Computed values

Os (0001) on polar orthorhombic hafnia-type HfO2 (210) was studied in r2SCAN+rVV10, where its interfacial distance equals 1.98 Å.
Within r2SCAN+rVV10, V (110) on LiTaO3 (10−10) is found to have an interfacial distance of 1.32 Å.
Within r2SCAN+rVV10, Ta(110) on HfO2(101) (tetragonal zirconia structure) is found to have an interfacial distance of 1.30 Å.
Ir (001) on CaWO4 (112) was studied in r2SCAN+rVV10, where its interfacial distance equals 1.39 Å.
V (110) on KMgF3 (110) was studied in r2SCAN+rVV10, where its interfacial distance equals 1.59 Å.
Within r2SCAN+rVV10, Nb (110) on tetragonal zirconia-type HfO2 (001) is found to have an interfacial distance of 1.44 Å.
Within r2SCAN+rVV10, V (110) on Ta2O5 (111) is found to have an interfacial distance of 1.08 Å.
Mo (110) on InTaO4 (010) was studied in r2SCAN+rVV10, where its interfacial distance equals 1.89 Å.
Within r2SCAN+rVV10, Fe (110) on LiTaO3 (10−10) is found to have an interfacial distance of 1.59 Å.
Within r2SCAN+rVV10, NiAl(110) on ZrO2(001) (tetragonal zirconia structure) is found to have an interfacial distance of 2.00 Å.
Within r2SCAN+rVV10, Ni (001) on La-terminated La2SiO5 (010) is found to have an interfacial distance of 1.69 Å.
Ir(001) on ZrSiO4(100) (zircon structure) was studied in r2SCAN+rVV10, where its interfacial distance equals 1.92 Å.
Within r2SCAN+rVV10, Zr(0001) on ZrO2-ended BaZrO3(001) (cubic perovskite structure) is found to have an interfacial distance of 2.02 Å.
Within r2SCAN+rVV10, Rh (001) on LiTaO3 (10−10) is found to have an interfacial distance of 1.67 Å.
Within r2SCAN+rVV10, Pt(111) on CaWO4(001) (scheelite structure) is found to have an interfacial distance of 2.25 Å.
Within r2SCAN+rVV10, Rh(001) on SiO2(0001) (quartz structure) is found to have an interfacial distance of 3.07 Å.
Mo (110) on SnO2 (110) was studied in r2SCAN+rVV10, where its interfacial distance equals 1.51 Å.
Within r2SCAN+rVV10, Ta (110) on Ta2O5 (100) is found to have an interfacial distance of 1.58 Å.
Zr(0001) on K-ended KMgF3(001) (cubic perovskite structure) was studied in r2SCAN+rVV10, where its interfacial distance equals 2.72 Å.
Within r2SCAN+rVV10, Hf(0001) on MgO(001) (rock salt structure) is found to have an interfacial distance of 2.57 Å.
Ni(111) on ZrO2-ended BaZrO3(001) (cubic perovskite structure) was studied in r2SCAN+rVV10, where its interfacial distance equals 2.19 Å.
Within r2SCAN+rVV10, Ir (111) on ZnO (10−10) is found to have an interfacial distance of 2.18 Å.
Within r2SCAN+rVV10, Rh (001) on SrHfO3 (001) is found to have an interfacial distance of 1.55 Å.
Mo (110) on anatase-type TiO2 (101) was studied in r2SCAN+rVV10, where its interfacial distance equals 1.70 Å.